- GaSb (space group F-43m), coherent twin boundary on (111), a rotation twin: PBEsol on r2SCAN geometries potential energy offset for electrons across the fault, cation-face side minus anion-face side -0.008 eV